DFT results

compound, space group, case, theory, "distance from the N atom to its nearest neighbour, S (charge +2) [Å]", displacement of the N atom from the lattice site (charge +2) [Å], "distance from the N atom to its nearest neighbour, S (charge +1) [Å]", displacement of the N atom from the lattice site (charge +1) [Å], "distance from the N atom to its nearest neighbour, Zn (charge 0) [Å]", displacement of the N atom from the lattice site (charge 0) [Å]
ordered ZnSe0.25S0.75, P-43m, "N at the Se position (N_Se), an ordered alloy", DD-RSH-CAM, 1.66, 1.22, 1.80, 1.14, 2.04, 0.04